Compound; Case; Functional; Remark; Fraction of the conduction band edge state on magnesium [%]; Energy of the minority-spin conduction band edge relative to the majority-spin edge [eV]
GaN (P63mc) with Mg on 6.25% of the Ga sites (2.7×10²¹ cm⁻³); periodic array of neutral dopants, at the undoped r2SCAN lattice, no spin-orbit coupling; r2SCAN meta-GGA; not checked against measurements; 0.4; 0.016